formula	space group	system	theory	remark	top optical phonon [cm-1]	expt.
rock-salt SrSe	Fm-3m, no. 225	-	LDA	without LO-TO splitting	144	zone-centre TO phonon 141 cm⁻¹
1T-TaSe₂	-	-1% biaxial strain in the (0001) plane	PBE+D3(BJ)	without LO-TO splitting	272	-
InGaN2	P-4m2	-0.5% biaxial strain in the (001) plane	PBEsol	without LO-TO splitting	618	-
alpha-PbO2-type TiO₂	-	+1% uniaxial strain along [001]	r²SCAN	without LO-TO splitting	820	unstrained TiO2 (rutile, P42/mnm): highest zone-centre phonon 826 cm⁻¹ (single crystal, B2g mode)